{"compound": "Ir4Rh", "space_group": "C2/m, No. 12", "system": "Pd incorporated on the Rh sublattice (Pd_Rh), 1 in every 6 substituted", "method": "optPBE-vdW", "density of states within about 0.4 eV of the Fermi energy [states/eV per atom]": 1.043}
{"compound": "ScRh4", "space_group": "C2/m, No. 12", "method": "AM05", "density of states within about 0.4 eV of the Fermi energy [states/eV per atom]": 1.079}
{"compound": "TaNb2MoS8", "space_group": "Pmm2, No. 25", "system": "neutral native Nb interstitial (Nb_i), 24 atoms per supercell", "method": "rVV10", "density of states within about 0.4 eV of the Fermi energy [states/eV per atom]": 0.260}
{"compound": "HfIr4Al3", "space_group": "P4/mmm, No. 123", "method": "rev-vdW-DF2", "density of states within about 0.4 eV of the Fermi energy [states/eV per atom]": 0.274}
{"compound": "La4GeP2Se", "space_group": "P2/m", "system": "neutral La interstitial, 32-atom cell", "method": "DFT-r2SCAN", "density of states within about 0.4 eV of the Fermi energy [states/eV per atom]": 0.296}
{"compound": "Ti3TaC2N2", "space_group": "R-3m, No. 166", "system": "Zr incorporated on the Ta sublattice (Zr_Ta), 1 in every 4 substituted", "method": "MS-PBEl", "density of states within about 0.4 eV of the Fermi energy [states/eV per atom]": 0.350}
{"compound": "LaIrO4", "space_group": "P21/c, No. 14", "method": "r²SCAN+rVV10", "density of states within about 0.4 eV of the Fermi energy [states/eV per atom]": 0.632}
{"compound": "SrRhCoSi2", "space_group": "I-4m2", "system": "neutral Rh-on-Co antisite, 25-atom cell", "method": "DFT-r2SCAN", "density of states within about 0.4 eV of the Fermi energy [states/eV per atom]": 0.361}
{"compound": "Sr3Nb2O7", "space_group": "I4/mmm, No. 139", "system": "neutral Nb monovacancy (V_Nb), 24 atoms per supercell", "method": "DFT-HSE06", "density of states within about 0.4 eV of the Fermi energy [states/eV per atom]": 0.276}
{"compound": "La3Pd2Ag", "space_group": "R-3c", "method": "DFT-r2SCAN", "density of states within about 0.4 eV of the Fermi energy [states/eV per atom]": 0.867}
{"compound": "TaWSe4", "space_group": "P-6m2, No. 187", "system": "neutral antisite Se on the W sublattice (Se_W), 24 atoms per supercell", "method": "DFT-r2SCAN", "density of states within about 0.4 eV of the Fermi energy [states/eV per atom]": 0.470}
{"compound": "B1 niobium monocarbide", "system": "Pb incorporated on the Nb sublattice (Pb_Nb), 1 in every 16 substituted", "method": "DFT-PBEsol", "density of states within about 0.4 eV of the Fermi energy [states/eV per atom]": 0.370}
{"compound": "Hf5Al11", "space_group": "P4mm, No. 99", "system": "Ni incorporated on the Al sublattice (Ni_Al) (site 2 of 7), 1 in every 22 substituted", "method": "HSE12", "density of states within about 0.4 eV of the Fermi energy [states/eV per atom]": 0.274}
{"compound": "ordered CaZnSi0.5Ge0.5", "space_group": "P-6m2, No. 187", "system": "neutral Zn monovacancy (V_Zn) (next to 3 Si), 24 atoms per supercell", "method": "DFT-PBEsol", "density of states within about 0.4 eV of the Fermi energy [states/eV per atom]": 0.305}
{"compound": "Zr3N2", "space_group": "Immm", "method": "DFT-r2SCAN", "density of states within about 0.4 eV of the Fermi energy [states/eV per atom]": 0.423}
{"compound": "Ba8IrO2", "space_group": "P-1, No. 2", "system": "neutral Ba monovacancy (V_Ba) (11-fold site), 33 atoms per supercell", "method": "DFT-r2SCAN", "density of states within about 0.4 eV of the Fermi energy [states/eV per atom]": 0.851}
{"compound": "AlB2-type tantalum diboride", "space_group": "P6/mmm, No. 191", "system": "O incorporated on the B sublattice (O_B), 1 in every 16 substituted", "method": "MS2", "density of states within about 0.4 eV of the Fermi energy [states/eV per atom]": 0.266}
{"compound": "ruthenium (Ru)", "system": "Ag at a substitutional site (Ag_Ru), 2.78% Ag doping", "method": "DFT-PBEsol", "density of states within about 0.4 eV of the Fermi energy [states/eV per atom]": 0.786}
{"compound": "Ta2Pd9Te", "space_group": "P4/mmm, No. 123", "method": "DFT-PBEsol", "density of states within about 0.4 eV of the Fermi energy [states/eV per atom]": 0.492}
{"compound": "Pd5CuSn2", "space_group": "Pbam", "system": "neutral Pd vacancy (site 3 of 3), 32-atom cell", "method": "vdW-DF3-opt1", "density of states within about 0.4 eV of the Fermi energy [states/eV per atom]": 0.379}
{"compound": "ordered YZn2Ga0.5Al1.5", "space_group": "P-4m2, No. 115", "method": "HISS", "density of states within about 0.4 eV of the Fermi energy [states/eV per atom]": 0.223}
{"compound": "Ta3Fe8Sn", "space_group": "R3m", "method": "MS-PBEl", "density of states within about 0.4 eV of the Fermi energy [states/eV per atom]": 0.727, "DOS spin polarization near E_F [%]": -23.89, "max. atomic spin moment m_s [μ_B]": 1.866}
{"compound": "ordered Ag2Al0.25Ga0.75", "space_group": "Cm, No. 8", "method": "DFT-PBEsol", "density of states within about 0.4 eV of the Fermi energy [states/eV per atom]": 0.299, "energy relative to the composition-weighted average of Ag2Al and Ag2Ga in their Cmmm forms [meV/atom]": 2.045}
{"compound": "Ca2ScAg3", "space_group": "P4/mmm, No. 123", "system": "neutral Ca monovacancy (V_Ca), 24 atoms per supercell", "method": "DFT-HSE06", "density of states within about 0.4 eV of the Fermi energy [states/eV per atom]": 0.570}